* gas-phase dissociation InH2Et⁻ → InH2 + C2H5⁻: ωB97M-V//ωB97X-D3(BJ) (remark: not checked against measurements) reaction energy for dissociation at 0 K 3.17 eV
* unimolecular decomposition of the free OsOCl3 cation to O + OsCl3⁺: ωB97M-V//ωB97X-D3(BJ) (remark: not checked against measurements) reaction energy for dissociation at 0 K 4.41 eV
* gas-phase dissociation MoOCl(OtBu)⁻ → MoCl(OtBu)⁻ + O: ωB97M-V//ωB97X-D3(BJ) (remark: not checked against measurements) reaction energy for dissociation at 0 K 6.81 eV
* gas-phase dissociation Mo(NtBu)⁺ → Mo⁺ + NtBu: ωB97M-V//ωB97X-D3(BJ) (remark: not checked against measurements; unsure, as CCSD(T) disagrees) reaction energy for dissociation at 0 K 4.26 eV